Computed values

When Ni$_{Hf}$ in monoclinic HfO$_{2}$ (P2$_{1}$/c) (charge +1, spin 1/2, about C1 symmetry, nucleus: O with 3 Hf at 2.04 to 2.17 Å, 2.79 Å from the atom with the most spin) is calculated with HSE06 (remark: a lower, rearranged state exists; the ground state is unsure), the principal component of A(¹⁷O) with the smallest absolute value is -0.86 MHz, the ¹⁷O A-tensor eigenvalue of intermediate magnitude is -1.14 MHz, the largest-magnitude principal value of the ¹⁷O hyperfine tensor is -18.5 MHz and the core-polarization contribution to the ¹⁷O isotropic hyperfine coupling constant is 4.75 MHz.